Simulation summary

NiFe2O4 [Imma]; r2SCAN+U; mass per unit volume: 5.28 g/cc; vs experiment: NiFe2O4 (trevorite, Fd-3m): density = 5.37 g/cm³ (X-ray)